DFT results

Q: What does HSE06 give for a monoclinic Pd7In3(010) slab (space group C2/m) (thickness t = 8.2 Å)?
A: The computed electronic band gap is 0.00 eV.

Q: What does LDA give for the (010) surface of Au2GaSn2 (space group Cmc21) (6.5 Å film) (remark: doubtful: it includes the strain energy of another functional's geometry)?
A: The E_surf is 0.69 J m⁻².

Task: estimate the HSE06 result for the (100) surface of PtAg3 (space group I4/mmm) (8.1 Å film).
Answer: near-Fermi-level density of states (DOS, window half-width ≈ 0.2 eV) 0.236 states/eV per atom

Q: What does r2SCAN+rVV10 give for Ag substituting for Ru (14-fold site) in NbRu2RhAl2 (space group P4mm) (1 in 8)?
A: The near-Fermi-level density of states (DOS, window half-width ≈ 0.4 eV) is 0.522 states/eV per atom.